DFT results

Ta₇Mo₅ (No. 65) | DFT-r2SCAN | mass per unit volume 14.29 g cm⁻³ | energy above the lowest-energy combination of other phases 59 meV atom⁻¹ | atomization energy per atom 7.11 eV per atom | DOS at the Fermi level 0.77 per eV per atom
ordered Hf₀.₈₇₅Zr₀.₁₂₅O₂ (No. 2) | DFT-r2SCAN | mass per unit volume 9.55 g cm⁻³ | energy above the lowest-energy combination of other phases 0 meV atom⁻¹ | atomization energy per atom 7.78 eV per atom
ordered Ge₀.₅Si₀.₅O₂ (No. 82) | DFT-r2SCAN | mass per unit volume 2.99 g cm⁻³ | energy above the lowest-energy combination of other phases 58 meV atom⁻¹ | atomization energy per atom 5.65 eV per atom
Co2In3 (C2/m) | DFT-r2SCAN | mass per unit volume 8.38 g cm⁻³ | energy above the lowest-energy combination of other phases 86 meV atom⁻¹ | atomization energy per atom 3.25 eV per atom | DOS at the Fermi level 0.33 per eV per atom